Simulation summary

Within PBEsol, diffusion of the interstitial O along the Σ3 (112)[1-10] symmetric tilt grain boundary in CsCl-type NiAl (remark: not checked against measurements) is found to have an energy change on moving the defect from bulk NiAl to the boundary (negative if energetically favourable) of -0.95 eV.

Within HSE06, a nearest-neighbor F_O–F_i pair in baddeleyite-type hafnium(IV) oxide (lowest-energy configuration for each charge state) (remark: the supercell may bias an open shell's anisotropy; not checked against measurements) is found to have a strain derivative of the defect formation energy, dE_f/dε, for biaxial tension in the (001) plane, q = -1, EF at the VBM of -48 meV/% and a linear coefficient of E_f(ε) for uniaxial stress in the [100] direction, ε > 0 in tension, charge state -1, εF at the VBM of -31 meV/%.